Calculated properties

According to r²SCAN+rVV10, AgSbO7Se2 in Cmcm has a principal EFG component Vzz at the Se site of -39.2 ×10²¹ V/m² and a ηQ(Se) of 0.41. According to r2SCAN, Sn4Pd2LaBa in Amm2 has a minimum Pd–Sn interatomic distance of 2.59 angstrom, a minimum La–Sn interatomic distance of 3.52 angstrom and a minimum Ba–Sn interatomic distance of 3.57 angstrom. At the r²SCAN+rVV10 level, HfMgBa2S5 in Cmc2_1 shows an average Bader volume of Ba of 25.7 Å^3, an average Bader volume of Mg of 6.2 Å^3, an average Bader volume of Hf of 12.8 Å^3 and an average Bader volume of S of 31.2 Å^3. At the r²SCAN shifted to the HSE06 gap level, Ba2As3O6Br in P2_1/m shows an energy at which direct absorption first reaches 1 per micrometre of 4.95 eV, a theoretical excess of the optical onset over the energy gap of 0.17 eV, an energy at which direct absorption first reaches 10 per micrometre of 5.27 eV, an absorption coefficient at 589 nm from direct transitions of 0.00 per μm and an ideal solar cell efficiency for a 0.5 μm thick absorber with direct absorption only of 0.0 %.